Computed values

| crystal | space group | system | observed | method | remark | result |
|---|---|---|---|---|---|---|
| HfMo2N6W3 | C2/m, No. 12 | P = 4 GPa | - | DFT-LDA | - | calculated band-gap energy 0.00 eV |
| In3Al3P4As2 | Cm | -0.8% biaxial strain in the (010) plane | - | GGA-PBEsol | - | calculated minimum vertical band gap 1.401 eV |
| Al2Th3 | P4/mbm, No. 127 | (001)-plane biaxial strain: +3% | - | GGA-PBEsol | - | DOS within ~0.2 eV of E_F 1.181 states/eV per atom; ΔE vs. the undeformed cell 19.19 meV/atom; mean in-plane normal stress in the tension-positive convention 3.796 GPa |
| Al2PbZr | Pmm2, No. 25 | with the lattice vectors of ZrAl2Sn | - | GGA-PBE | doubtful | average Fermi velocity 4.839 10⁵ m/s |
| CRe2SiY | Cmcm, No. 63 | sheared by +2.4% between the [010] and [001] axes | - | GGA-PBEsol | - | DOS within ~0.2 eV of E_F 0.420 states/eV per atom; ΔE vs. the undeformed cell 2.388 meV/atom; tangential stress 2.034 GPa |
| diniobium pentoxide | Pbam, No. 55 | - | Nb2O5 (phase not stated): electron mass = 3 m_e (density-of-states) | DFT-LDA | - | electron band mass 0.98 m0 |
| Sr2HfMnO6 | P4/mmm | -2.4% biaxial strain in the (001) plane | - | RPBE | not the ground state | net magnetic moment μ 0.30 μB/atom |
| CrMoN2 | P63/mmc, No. 194 | (0001)-plane biaxial strain: +1.2% | - | GGA-PBEsol | - | lattice parameter a 2.772 Å; c-axis lattice parameter 10.79 Å; density 8.142 g/cc; average nearest-neighbour interatomic distance 2.060 Å; minimum first-shell distance around N 2.025 Å; longest N–X distance (X = first-shell neighbor) 2.164 Å |